B2NP (space group P3m1) | rev-vdW-DF2 | electronic density of states near the Fermi level (within about 0.4 eV): 0.269 states/eV per atom
Pb2FeC6As6 (space group P-31m) | r2SCAN meta-GGA | electronic density of states near the Fermi level (within about 0.4 eV): 0.454 states/eV per atom
ordered VReS1.5Te2.5 (space group P3m1) | rVV10 | electronic density of states near the Fermi level (within about 0.4 eV): 0.699 states/eV per atom | electron spin polarization in an energy window around EF: -3.89 %
In5C3As (space group P63mc) | r2SCAN meta-GGA | electronic density of states near the Fermi level (within about 0.4 eV): 0.111 states/eV per atom
Hf3Zr2TiPd6 (space group Cmm2) | r2SCAN meta-GGA | electronic density of states near the Fermi level (within about 0.4 eV): 0.862 states/eV per atom
Co3FeTi12 (space group C2/m), -3% biaxial strain in (001), no Poisson relaxation | r2SCAN meta-GGA | electronic density of states near the Fermi level (within about 0.4 eV): 1.036 states/eV per atom | strain energy: 32.35 meV/atom | average in-plane normal stress (+ tensile, − compressive): -11.29 GPa
PbSi7C3Ge5 (space group R3m) | r2SCAN meta-GGA | electronic density of states near the Fermi level (within about 0.4 eV): 0.088 states/eV per atom
Mo2As2P (space group Cm) | HISS | electronic density of states near the Fermi level (within about 0.4 eV): 0.200 states/eV per atom
Bi2Pd3Se2 (space group C2/m), +0.75% uniaxial deformation along [001] | vdW-DF | electronic density of states near the Fermi level (within about 0.4 eV): 0.384 states/eV per atom | strain energy: 0.212 meV/atom | applied uniaxial stress (σ > 0 for tension): 0.364 GPa
Pd3Se4 (space group Fd-3m), on the lattice of Mn3Se4 | r2SCAN meta-GGA | electronic density of states near the Fermi level (within about 0.4 eV): 0.520 states/eV per atom | Voigt–Reuss–Hill shear modulus: 17.23 GPa | Young's modulus E in the Hill approximation: 47.93 GPa | stiffness matrix element C11: 93.25 GPa | stiffness matrix element C12: 62.77 GPa | stiffness matrix element C44: 18.71 GPa
GaZnRu2Cr (space group Pmmn) | DFT (PBEsol) | electronic density of states near the Fermi level (within about 0.4 eV): 0.547 states/eV per atom | electron spin polarization in an energy window around EF: 45.13 % | maximum spin magnetic moment on a single atom: 1.256 μ_B
VAgCd2 (space group P4/mmm) | r2SCAN meta-GGA | electronic density of states near the Fermi level (within about 0.4 eV): 0.469 states/eV per atom | maximum spin magnetic moment on a single atom: 2.824 μ_B
GaAl2Zn3Au3Ti3 (space group P-1), P-1 ordering, 44% unlike pairs | DFT (PBEsol) | electronic density of states near the Fermi level (within about 0.4 eV): 0.589 states/eV per atom | total energy minus that of the P-1 configuration in which 67% of pairs are unlike: -1.643 meV/atom
ordered Cd0.25Hg0.75Ge0.5Si0.5P2 (space group C2) | vdW-DF-cx | electronic density of states near the Fermi level (within about 0.4 eV): 0.196 states/eV per atom
Mo3Ti5C2N2 (space group C2) | r2SCAN meta-GGA | electronic density of states near the Fermi level (within about 0.4 eV): 0.594 states/eV per atom
ordered HfPtZn0.75Cd0.25 (space group P-1) | DFT (PBEsol) | electronic density of states near the Fermi level (within about 0.4 eV): 0.421 states/eV per atom
face-centered cubic zirconium | r2SCAN meta-GGA | electronic density of states near the Fermi level (within about 0.4 eV): 1.409 states/eV per atom | highest zone-center phonon frequency of the computed cell: 179.5 cm-1
W5Nb2Ta (space group Fmmm) | DFT (PBEsol) | electronic density of states near the Fermi level (within about 0.4 eV): 0.517 states/eV per atom
MnAl12 (space group Im-3), at 20 GPa | HSEsol | electronic density of states near the Fermi level (within about 0.4 eV): 0.159 states/eV per atom
Y2Ru6Al3B (space group P-6m2) | mTASK | electronic density of states near the Fermi level (within about 0.4 eV): 0.891 states/eV per atom
CoPd2 (space group Cmcm), spins up-up-down-down | HSE06 hybrid DFT | electronic density of states near the Fermi level (within about 0.4 eV): 0.314 states/eV per atom | electron spin polarization in an energy window around EF: -2.26 % | maximum spin magnetic moment on a single atom: 2.528 μ_B | relative energy vs. the run started with all spins parallel: 48.13 meV per Co atom
VHfSe2Te2 (space group P3m1) | MGGAC | electronic density of states near the Fermi level (within about 0.4 eV): 0.356 states/eV per atom | electron spin polarization in an energy window around EF: 55.07 % | maximum spin magnetic moment on a single atom: 1.673 μ_B
MnMoAs (space group P-43m) | DFT (PBEsol) | electronic density of states near the Fermi level (within about 0.4 eV): 0.470 states/eV per atom | Voigt–Reuss–Hill shear modulus: 74.93 GPa | Young's modulus E in the Hill approximation: 199.3 GPa | highest zone-center phonon frequency of the computed cell: 334.6 cm-1 | total energy with respect to the F-43m-ordered phase: 250.2 meV/atom | Hill-averaged Poisson ratio: 0.330
InPd6Mn (space group Cmmm) | r2SCAN meta-GGA | electronic density of states near the Fermi level (within about 0.4 eV): 0.672 states/eV per atom | electron spin polarization in an energy window around EF: -4.93 % | maximum spin magnetic moment on a single atom: 4.177 μ_B